Computed values

Formula  Theory  Remark  Closest Pt separation at the energetically most favourable adsorption site [Å]  Adatom z coordinate at its ground-state site, with the clean surface's topmost atom at z = 0 [Å]  Bader charge in the ground-state adsorption site [e]  Hirshfeld spin moment (absolute value) of the adsorbed atom at its global-minimum adsorption site [μB]  E(hcp) − E(fcc) [eV]
silicon adatom on platinum (111)  r2SCAN+rVV10  the program warned about an electronic state  2.31  1.70  1.29  0.00  -0.004